Calculated properties

At the PBEsol level, Zr2Sc in P6/mmm shows a modulus of rigidity (G) of 53 GPa and an E-modulus of 131 GPa.
According to r2SCAN, SnZnO2 in C2/m has a modulus of rigidity (G) of 16 GPa and an E-modulus of 43 GPa.
At the r2SCAN level, Pt3Ti2Zr3 in P63/mcm shows a modulus of rigidity (G) of 66.6 GPa and an E-modulus of 176 GPa.
According to r2SCAN, ReW2Ti in F-43m has a modulus of rigidity (G) of 122 GPa and an E-modulus of 320 GPa.